Calculated properties

compound	symmetry	case	method	remark	result
Li₃Sb	Fm3̄m, No. 225	-2.4% biaxial strain in the (111) plane	DFT (PBEsol)	-	hole effective mass (harmonic mean over directions) 0.286 m0; E_strain 7.105 meV/atom; mean biaxial stress (tension positive) -2.751 GPa
Mg3SSe2	P-3m1	-	DFT (PBEsol)	-	hole effective mass (harmonic mean over directions) 0.401 m0
B₃P₂As	Cmc2₁, No. 36	-	DFT (r2SCAN)	-	hole effective mass (harmonic mean over directions) 0.320 m0
rock-salt KBr	Fm-3m	at 4 GPa	DFT (PBE)	-	hole effective mass (harmonic mean over directions) 1.080 m0
ordered Mg₀.₅Cd₀.₂₅Zn₀.₂₅O	Pm, No. 6	+1.6% biaxial strain in the (001) plane	AM05	-	hole effective mass (harmonic mean over directions) 0.832 m0; E_strain 2.955 meV/atom; mean biaxial stress (tension positive) 2.304 GPa
ordered Sn₁.₅Ge₀.₅SiN₄	Pm, No. 6	-	DFT (PBEsol)	doubtful	hole effective mass (harmonic mean over directions) 2.236 m0
HfO₂	C2/m, No. 12	-	DFT (PBEsol)	doubtful	hole effective mass (harmonic mean over directions) 4.000 m0
ordered Sn₀.₂₅Ge₀.₂₅Si₀.₅O₂	Imm2, No. 44	+1.5% uniaxial strain along [010]	rSCAN	-	hole effective mass (harmonic mean over directions) 1.414 m0
ordered AlAs₀.₂₅Sb₀.₇₅	R3m, No. 160	+1% biaxial strain in the (0001) plane	DFT (PBE)	-	hole effective mass (harmonic mean over directions) 0.163 m0; E_strain 2.015 meV/atom; mean biaxial stress (tension positive) 1.113 GPa
Sr₃ZrHfTiO₉	Amm2, No. 38	-0.75% biaxial strain in the (100) plane	DFT (r2SCAN)	-	hole effective mass (harmonic mean over directions) 1.421 m0; E_strain 1.891 meV/atom; mean biaxial stress (tension positive) -2.895 GPa
Sr2HfTiO6	I4/m	-	DFT (PBE)	doubtful	hole effective mass (harmonic mean over directions) 1.690 m0
Hg₃AsSe₄I	P6₃mc, No. 186	at 4.5 GPa	GLLB-SC	-	hole effective mass (harmonic mean over directions) 0.777 m0
GaAl₅P₆	Cm, No. 8	-	revPBE	-	hole effective mass (harmonic mean over directions) 0.417 m0
ordered Ga₀.₅Al₀.₅P	P4̄m2, No. 115	on the lattice of InAlP2	MS2	-	hole effective mass (harmonic mean over directions) 0.277 m0
Sr3Si2P4	C2/c	-	DFT (PBEsol)	-	hole effective mass (harmonic mean over directions) 1.712 m0; G_VRH 33.85 GPa; Hill Young's modulus EH 83.39 GPa; ν_VRH 0.232; speed of sound (longitudinal, polycrystalline) 5.374 km/s
ordered SnZr₀.₅Ti₀.₅O₃	Pmm2, No. 25	-	DFT-LDA	doubtful	hole effective mass (harmonic mean over directions) 0.531 m0
layered Li2MnO3	C2/m	+0.8% uniaxial strain along [010]	DFT-LDA	doubtful	hole effective mass (harmonic mean over directions) 3.116 m0
Nb₂O₅	Pmmn, No. 59	-	LAK	-	hole effective mass (harmonic mean over directions) 2.164 m0
LuAgV₄O₁₂	P1̄, No. 2	-	r²SCAN+D3(BJ)	doubtful	hole effective mass (harmonic mean over directions) 7.169 m0
ordered ZnS₀.₈Se₀.₂	R3m, No. 160	-1.5% uniaxial strain along [11-20]	PBE+D3(BJ)	-	hole effective mass (harmonic mean over directions) 0.415 m0
InGaAlAs₃	Imm2, No. 44	-	PBEsol+D3(BJ)	-	hole effective mass (harmonic mean over directions) 0.089 m0
Pb₃Hf₂S₇	I4/mmm, No. 139	-	DFT (r2SCAN)	-	hole effective mass (harmonic mean over directions) 0.872 m0
W₂MoS₅Se	Cm, No. 8	-2% uniaxial strain along [010]	GFN1-xTB (tight binding)	doubtful	hole effective mass (harmonic mean over directions) 1.182 m0
TiSiO4	C2	-	DFT (PBE)	doubtful	hole effective mass (harmonic mean over directions) 1.714 m0
YSc2GaN4	I4/mmm	-	DFT (PBEsol)	-	hole effective mass (harmonic mean over directions) 0.401 m0; G_VRH 122.5 GPa; Hill Young's modulus EH 303.8 GPa; elastic stiffness constant C11 333.2 GPa; elastic stiffness constant C12 88.52 GPa
ordered K₀.₅Na₀.₅GaO₂	P1, No. 1	-	WC	doubtful	hole effective mass (harmonic mean over directions) 1.873 m0
MgCd2ZnSe4	P3m1	-	DFT (PBEsol)	-	hole effective mass (harmonic mean over directions) 0.260 m0
YScInN3	P3m1	-	DFT (PBE)	doubtful	hole effective mass (harmonic mean over directions) 0.432 m0
ordered BaZr₀.₅Ti₀.₅O₃	Pmm2, No. 25	-	DFT (r2SCAN)	doubtful	hole effective mass (harmonic mean over directions) 1.335 m0
Y₃TaO₇	Cmmm, No. 65	-	vdW-DF-cx	-	hole effective mass (harmonic mean over directions) 1.504 m0
Li5BiO	F-43m	-	DFT (PBE)	doubtful: the gap is so narrow that the bands may be inverted	hole effective mass (harmonic mean over directions) 0.088 m0
ordered In₀.₅Ga₀.₅AlS₃	Cm, No. 8	-	DFT (PBE)	doubtful	hole effective mass (harmonic mean over directions) 0.877 m0